Calculated properties

Crystal; Symmetry; Functional; Result
C18H12N2O4; C2/c; r2SCAN+rVV10; atomic volume 10.0 Å³/atom
OsCoPbO6; P312; r2SCAN+U; "K/μ 1.96; speed of sound (longitudinal) 4.57 km s⁻¹; speed of sound (transverse waves) 2.52 km s⁻¹; mean sound speed 2.81 km s⁻¹; T_Debye 358 K; minimum phonon thermal conductivity 0.98 W/m·K"
Np3BiK4S8; R-3m; r2SCAN+rVV10; "distance between the nearest neptunium and sulfur atoms 2.83 Å; distance between the nearest bismuth and sulfur atoms 2.85 Å; distance between the nearest potassium and sulfur atoms 3.17 Å"
InPd3O6; Cmmm; r2SCAN; ρλ figure of merit along the worst transport axis 85.4 ×10⁻¹⁶ Ω m²
La6Si11; P2_1/c; r2SCAN; heat of formation -0.73 eV atom⁻¹
Cs3CaIn3I8; R-3m; r2SCAN+rVV10; "distance between the nearest calcium and iodine atoms 3.16 Å; distance between the nearest indium and iodine atoms 3.47 Å; distance between the nearest cesium and iodine atoms 3.77 Å"
CsPbIBr2; P4/mbm; r2SCAN+rVV10 shifted to the HSE06 gap; "calculated absorption onset energy minus bandgap 0.06 eV; energy at which direct absorption first reaches 10 per micrometre 2.98 eV; absorption coefficient at 589 nm from direct transitions 0.00 per μm; η_max of an ideal 0.5 μm thick solar cell (direct transitions only) 17.4 %"
TlZnInCl6; P312; r2SCAN+rVV10; "Vzz at the In nucleus 0.63 ×10²¹ V/m²; asymmetry parameter of the electric field gradient at In 0.00; In NQCC (absolute value) 11.8 MHz; position of the highest-frequency peak in the indium NQR spectrum 1.96 MHz; Vzz at the Cl nucleus -10.5 ×10²¹ V/m²; asymmetry parameter of the electric field gradient at Cl 0.63"
NbRb3F8; P6_3mc; r2SCAN shifted to the HSE06 gap; "RI (long-wavelength limit) 1.51; optical permittivity ε_opt 2.27; real refractive index (589 nm) 1.52; birefringence Δn at long wavelengths 0.008; birefringence Δn at 589 nm 0.009; Abbe number 69"
In2Ag3Hf2; C2/m; r2SCAN; "In NQCC (absolute value) 103 MHz; position of the highest-frequency peak in the indium NQR spectrum 16.9 MHz"
Ga2La2Se; R-3m; r2SCAN+rVV10; heat of formation -1.45 eV atom⁻¹
Gd2OSeF2; P63/m; r2SCAN; "K/μ 1.84; speed of sound (longitudinal) 4.65 km s⁻¹; speed of sound (transverse waves) 2.61 km s⁻¹; mean sound speed 2.91 km s⁻¹; T_Debye 339 K; minimum phonon thermal conductivity 0.84 W/m·K"